When the gas-phase dissociation GeCl3(OtBu) → GeCl3 + OtBu is calculated with PBE0-D3(BJ)//ωB97X-D3(BJ) (remark: not checked against measurements), the BDE at 0 K is 3.49 eV.

When a Ga atom (bonded to 4 O; 3.01 Å from the defect) at an O vacancy (charge +2; the missing O was bonded to 2 In and 2 Zn; nearest metals Zn at 2.2 Å, In at 2.4 Å, In at 2.4 Å, Ga at 3.0 Å and Zn at 3.5 Å) in amorphous InGaZnO4 is calculated with DFT-r2SCAN (remark: such values missed their lab check; a learned potential made the glass; includes a lasting rearrangement of the glass), the C_Q (e²qQ/h) of ⁷¹Ga is -11.4 MHz and the asymmetry parameter of the nuclear quadrupole interaction is 0.41.

When the gas-phase ion-pair formation e⁻ + Sn(OtBu)4 → Sn(OtBu)3⁻ + OtBu⁺ (rearranged) + e⁻ is calculated with r²SCAN-D4//ωB97X-D3(BJ) (remark: not checked against measurements), the 0 K thermochemical threshold energy is 6.17 eV.

We ran r²SCAN+rVV10 on the etch step *RhBr + *Br → RhBr2(g) (the Rh is an adatom, and takes Br from the terrace) on Rh(111) with 4.0 Br/nm² on the terrace (surface unit cell of 0.99 nm²) (remark: not checked against measurements; a higher saddle may lie on the way; another form of the site takes a further ligand with no barrier; r2SCAN+rVV10's magnetism here may be an artefact) and found that its energy barrier is 0.13 eV and its barrier for the reverse step, starting from the adsorbed products is 0.50 eV.

We ran rev-vdW-DF2 on CH3CH2CH2C on the silicon-terminated (021) surface of C49-phase TiSi2 (lattice parameters a < c < b) and found that its net charge of the adsorbed species by Bader analysis is -1.72 e, its adsorbate-induced work function change, one adsorbate per 1.36 nm² is -0.32 eV and its highest harmonic wavenumber of the adsorbate is 3013 cm⁻¹.

We ran DFT-PBEsol on diffusion of the Sc self-interstitial along the Σ11 (113)[1-10] symmetric tilt grain boundary in L12 Al3Sc (remark: not checked against measurements; the defect's lowest form includes an antisite, and might come apart) and found that its ΔE_seg (reference: same defect in bulk Al3Sc, negative = segregation favored) is -2.07 eV.

When the hydroxylated (-111) surface of monoclinic HfO2 (2.3 μ1-OH and 2.3 bridging OH per nm²) with 0.8 HF per nm² adsorbed (surface unit cell of 1.31 nm²) is calculated with r²SCAN+rVV10, the q_O from Bader analysis before modification, averaged over surface O that will bond to 1 added H is -1.25 e and the mean atoms-in-molecules (AIM) Bader charge after the modification for surface O having 1 added H in its coordination shell is -1.24 e.

We ran ωB97X-D3(BJ) on gaseous PHMe2 (name: dimethylphosphine) and found that its P–H interatomic distance (central atom to ligand) is 1.417 angstrom, its P–C interatomic distance (central atom to ligand) is 1.845 angstrom, its C-P-C bond angle is 100 degrees and its angle subtended at P by C and H is 97 degrees.